According to PBE0-D3(BJ)//ωB97X-D3(BJ), gaseous 4-MeOC6H4NH2 (name: 4-methoxyaniline) (remark: not checked against measurements; the ion is at best metastable) has an EA (adiabatic, anion made up of loosely associated fragments) of -0.57 eV and an anion VDE (anion is a weakly bound complex of fragments) of 2.32 eV.

At the ωB97M-V//ωB97X-D3(BJ) level, gaseous Ru(C6H6)(C4H6) (name: (benzene)(butadiene)ruthenium) (remark: not checked against measurements; the ion is at best metastable) shows an adiabatic electron affinity E_ea of -0.63 eV and a vertical detachment energy of the anion of 0.22 eV.

According to r2SCAN-D4//ωB97X-D3(BJ), gaseous HNCO (name: isocyanic acid) (remark: this method's mean absolute error is over its lab check's limit; the ion is at best metastable) has an adiabatic electron affinity E_ea of -0.41 eV.

According to PBE0-D3(BJ)//ωB97X-D3(BJ), gaseous SF2Cl (name: chlorodifluorosulfur) (remark: this method's mean absolute error is over its lab check's limit) has an adiabatic electron affinity E_ea of 3.28 eV.

According to ωB97M-V//ωB97X-D3(BJ), gaseous C6H11 (SMILES [CH]1CCCCC1) (remark: not checked against measurements; the ion is at best metastable) has an adiabatic electron affinity E_ea of -0.03 eV.

According to ωB97M-V//ωB97X-D3(BJ), gaseous InBr2(OMe2) (name: dibromo(dimethyl ether)indium) (remark: not checked against measurements) has an adiabatic electron affinity E_ea of 2.89 eV.

According to PBE0-D3(BJ)//ωB97X-D3(BJ), gaseous ZrCl3 (name: zirconium trichloride) (remark: not checked against measurements; a ground state's spin is unsure) has an adiabatic electron affinity E_ea of 1.29 eV and a vertical detachment energy of the anion of 1.39 eV.

According to ωB97M-V//ωB97X-D3(BJ), gaseous GaMe2(OAc) (name: (acetato)dimethylgallium) (remark: not checked against measurements; the ion is at best metastable) has an adiabatic EA with rearrangement of the anion of -0.20 eV and a vertical detachment energy of the rearranged negative ion of 1.73 eV.

According to ωB97M-V//ωB97X-D3(BJ), gaseous CF3CFCF2CF2CF3 (remark: not checked against measurements) has an adiabatic electron affinity E_ea of 2.79 eV.

According to ωB97M-V//ωB97X-D3(BJ), gaseous P(OH)2 (name: dihydroxophosphorus) (remark: not checked against measurements; a ground state's spin is unsure) has an EA (adiabatic, anion made up of loosely associated fragments) of 0.51 eV and an anion VDE (anion is a weakly bound complex of fragments) of 1.78 eV.

According to PBE0-D3(BJ)//ωB97X-D3(BJ), gaseous ZrCp(NH2)3 (name: triamido(cyclopentadienyl)zirconium) (remark: not checked against measurements; more diffuse functions might bind the anion more; the ion is at best metastable) has an adiabatic electron affinity E_ea of -0.39 eV and a vertical detachment energy of the anion of 0.10 eV.

At the ωB97M-V//ωB97X-D3(BJ) level, gaseous (CH3)2NCH2CH2 (remark: not checked against measurements) shows an adiabatic electron affinity E_ea of 0.22 eV.

According to B2GP-PLYP-D3(BJ)//ωB97X-D3(BJ), gaseous SnH3(NEt2) (name: (diethylamido)trihydridotin) (remark: not checked against measurements; the ion is at best metastable) has an adiabatic electron affinity E_ea of -0.25 eV and a vertical detachment energy of the anion of 1.19 eV.

According to CCSD(T)//ωB97X-D3(BJ), gaseous CuI (name: copper monoiodide) (remark: not checked against measurements) has an adiabatic electron affinity E_ea of 1.40 eV.

According to ωB97M-V//ωB97X-D3(BJ), gaseous Pt(C2H4)(CO) (name: carbonyl(ethylene)platinum) (remark: not checked against measurements) has an adiabatic electron affinity E_ea of 0.68 eV.

At the ωB97M-V//ωB97X-D3(BJ) level, gaseous Mo(SiMe3)F4 (name: tetrafluoro(trimethylsilyl)molybdenum) (remark: not checked against measurements) shows an adiabatic electron affinity E_ea of 2.95 eV.

According to CCSD(T)//ωB97X-D3(BJ), gaseous MoCl4I (name: tetrachloroiodomolybdenum) (remark: not checked against measurements) has an adiabatic electron affinity E_ea of 4.16 eV.

At the B2GP-PLYP-D3(BJ)//ωB97X-D3(BJ) level, gaseous Ni(CO)2(PH3) (name: dicarbonyl(phosphine)nickel) (remark: not checked against measurements; spin-contaminated) shows an adiabatic electron affinity E_ea of 0.33 eV and a vertical detachment energy of the anion of 0.43 eV.

At the PBE0-D3(BJ)//ωB97X-D3(BJ) level, gaseous Zr(NMe2)4 (name: tetrakis(dimethylamido)zirconium (TDMAZ)) (remark: not checked against measurements; the ion is at best metastable) shows an adiabatic electron affinity E_ea of -0.37 eV and a vertical detachment energy of the anion of 0.25 eV.

At the r2SCAN-D4//ωB97X-D3(BJ) level, gaseous RuOF3 (name: trifluorooxoruthenium) (remark: not checked against measurements; a ground state's spin is unsure) shows an adiabatic electron affinity E_ea of 3.00 eV and a vertical detachment energy of the anion of 3.24 eV.

At the ωB97M-V//ωB97X-D3(BJ) level, gaseous Ti(NCO)(OMe)2 (name: (isocyanato)dimethoxotitanium) (remark: not checked against measurements; a ground state's spin is unsure) shows an adiabatic electron affinity E_ea of 0.73 eV.

According to PBE0-D3(BJ)//ωB97X-D3(BJ), gaseous SnMe3(NH2) (name: amidotrimethyltin) (remark: not checked against measurements; the ion is at best metastable) has an adiabatic electron affinity E_ea of -0.52 eV and a vertical detachment energy of the anion of 0.66 eV.

At the ωB97M-V//ωB97X-D3(BJ) level, gaseous Mo(acac)2 (name: bis(acetylacetonato)molybdenum) (remark: not checked against measurements; a ground state's spin is unsure) shows an adiabatic EA with rearrangement of the anion of 0.54 eV and a vertical detachment energy of the rearranged negative ion of 1.59 eV.

At the r2SCAN-D4//ωB97X-D3(BJ) level, gaseous Ru(OMe) (name: methoxoruthenium) (remark: not checked against measurements; a ground state's spin is unsure) shows an adiabatic electron affinity E_ea of 0.99 eV and a vertical detachment energy of the anion of 1.16 eV.